DFT results

ScRu₂RhGa₄ (space group R3̄m) was studied in r2SCAN, where its interband contribution to ε_2 at 0.5 eV equals 19, its interband contribution to ε_2 at 0.75 eV equals 21, its interband contribution to ε_2 at 1 eV equals 24, its interband contribution to ε_2 at 1.25 eV equals 22, its interband contribution to ε_2 at 1.5 eV equals 22 and its interband contribution to ε_2 at 2 eV equals 19.